{"formula": "CsKO", "sg": "R3m", "xc": "HSE06", "calculated min. direct gap [eV]": 3.13, "calculated band gap in the presence of spin-orbit coupling [eV]": 2.54}
{"formula": "MnSe2O6", "sg": "#14", "xc": "HSE06", "calculated min. direct gap [eV]": 3.12}
{"formula": "CsRbCuF6", "sg": "C2", "xc": "r2SCAN", "calculated min. direct gap [eV]": 0.38}
{"formula": "V2ZrLi3S6", "sg": "#12", "xc": "HSE06", "calculated min. direct gap [eV]": 1.13}
{"formula": "CrV3S6", "sg": "P1", "xc": "HSE06", "calculated min. direct gap [eV]": 0.80}
{"formula": "Y3ScO6", "sg": "R-3", "xc": "GW (G0W0@r²SCAN)", "calculated min. direct gap [eV]": 6.80, "quasi-particle pole strength at the valence band top": 0.77, "renormalisation factor Z at the conduction-band minimum": 0.84, "calculated band gap in the presence of spin-orbit coupling [eV]": 6.79, "calculated smallest direct gap including spin–orbit coupling (SOC) [eV]": 6.79}
{"formula": "CaCo(SO4)2", "sg": "C2/m", "xc": "HSE06", "calculated min. direct gap [eV]": 5.03}
{"formula": "P5N6H5Cl8O2", "sg": "#2", "xc": "HSE06", "calculated min. direct gap [eV]": 5.56, "calculated band gap in the presence of spin-orbit coupling [eV]": 5.54}
{"formula": "LiRhS4", "sg": "P21/c", "xc": "HSE06", "calculated min. direct gap [eV]": 1.41, "calculated band gap in the presence of spin-orbit coupling [eV]": 0.52, "calculated smallest direct gap including spin–orbit coupling (SOC) [eV]": 1.42}
{"formula": "K3Pu2VS6", "sg": "C2/m", "xc": "HSE06", "calculated min. direct gap [eV]": 1.01}
{"formula": "VNbSrO6", "sg": "#143", "xc": "HSE06", "calculated min. direct gap [eV]": 4.41, "calculated band gap in the presence of spin-orbit coupling [eV]": 4.39}
{"formula": "Al2K3P3", "sg": "#11", "xc": "HSE06", "calculated min. direct gap [eV]": 2.56, "calculated band gap in the presence of spin-orbit coupling [eV]": 2.56}